Calculated properties

With HISS, we obtain for Sn on Ge's site next to interstitial H in diamond-cubic Ge [Fd-3m] (net spin 0 μB at charge +1 and 1 μB at charge 0, in a metastable form at charge +1) (remark: one charge is never the lowest (negative U); the pair isn't bound at some charges; one charge would lose its carrier to a band) a ΔQ (+1/0) of 2.55 amu^½ Å and a largest atomic displacement between the +1 and 0 charge states of 0.19 Å.

Calculations on solid Ga2(mmp)2Cl4 (molecular crystal, space group P21/c, 2 formula units per primitive cell) with r²SCAN+rVV10//rev-vdW-DF2 (remark: the same calculation in rev-vdW-DF2 missed its lab check on differences between like compounds; melting and decomposition are ignored) yield a log₁₀[p<sub>vap</sub>(25 °C)/Pa] of -7.8, a log₁₀[p<sub>vap</sub>(150 °C)/Pa] of -0.3, a log₁₀[p<sub>vap</sub>(200 °C)/Pa] of 1.6, a log₁₀[p<sub>vap</sub>(250 °C)/Pa] of 3.1 and a sublimation point at 1 Torr of 489 K.

Calculations on an Re(0001) substrate with a pseudomorphic V coating with DFT (PBEsol) (remark: the same calculation in r2SCAN+rVV10 missed its lab check on wetting; the program warned about an electronic state) yield an average energy per atom to desorb the whole first monolayer as free atoms of 5.90 eV.

With r2SCAN meta-GGA, we obtain for the 60-degree asymmetric boundary where the (-9 3 4) face of one C11b MoSi<sub>2</sub> grain meets the (-5 -1 20) face of another (remark: not checked against measurements; a lower structure may exist) an interfacial energy of the grain boundary of 1.73 J/m2.